DFT results

Ba2CaSe3 (space group P-3m1), on the lattice of Ba2CaTe3
functional: HSE06 hybrid DFT
calculated band gap: 3.0 eV

Hf2PtNi (space group Amm2, no. 38)
functional: HSE12s
calculated band gap: 0.0 eV

LaTaO4 (space group I41/amd)
functional: DD-RSH-CAM
calculated band gap: 7.7 eV

NiAs-type AlP (space group P63/mmc)
functional: HSE12s
calculated band gap: 0.0 eV
lab value: AlP (zincblende, F-43m): band gap 2.52 eV (300 K, indirect)

Ni2PdPt3Sb6 (space group R-3, no. 148)
functional: HSE06 hybrid DFT
calculated band gap: 0.0 eV

NaLiAg2HfS4 (space group P-42m, no. 111)
functional: GW (G0W0 from r²SCAN)
calculated band gap: 3.1 eV

Ca2Cu (space group I4/mmm, no. 139)
functional: DFT-LDA
calculated band gap: 0.0 eV

Rb2AuCuSe2 (space group C2/m, no. 12), uniaxial strain ε = -1% along [001]
functional: HISS
calculated band gap: 2.6 eV